Computed values

1. fcc Pd, -3% equibiaxial strain in (110): PET-OMAD-S (machine-learned potential) E_strained − E_unstrained 19.27 meV atom⁻¹, mean in-plane stress (negative in compression) -7.172 GPa
2. Li2ZnTiH8 in P-1, -1.5% uniaxial deformation along [001]: PET-OMat-S (machine-learned potential) (remark: doubtful: it relaxed to a cell whose proportions differ from the given one's by over 8%) E_strained − E_unstrained 0.049 meV atom⁻¹, uniaxial tensile stress (negative in compression) -0.222 GPa
3. SiO2 in Pna2_1, +1.6% strain along the [001] axis, no transverse cell relaxation: non-SCC DFTB (tight binding) E_strained − E_unstrained 0.836 meV atom⁻¹, uniaxial tensile stress (negative in compression) 1.209 GPa
4. fluorite-type CoSi2, biaxially strained by -3% in the (001) plane, cell otherwise fixed: GFN1-xTB (tight binding) E_strained − E_unstrained 31.34 meV atom⁻¹, mean in-plane stress (negative in compression) -13.41 GPa
5. Pb5SnS4Se2 in P1, -0.5% equibiaxial strain in (001): DFT (PBEsol) E_strained − E_unstrained 0.623 meV atom⁻¹, mean in-plane stress (negative in compression) -0.757 GPa
6. YSc3AlN5 in Cm, +0.5% biaxial strain in the (010) plane: PET-OMat-S+D3(BJ) (machine-learned potential) E_strained − E_unstrained 0.626 meV atom⁻¹, mean in-plane stress (negative in compression) 1.735 GPa
7. Te in Pm-3m, sheared by +2.25% between the [100] and [001] axes: PET-OMat-S (machine-learned potential) E_strained − E_unstrained 0.485 meV atom⁻¹, shearing stress 0.234 GPa
8. berlinite (AlPO4) in P3_221, -4.5% uniaxial deformation along [11-20]: DFT (PBEsol) E_strained − E_unstrained 5.111 meV atom⁻¹, uniaxial tensile stress (negative in compression) -2.418 GPa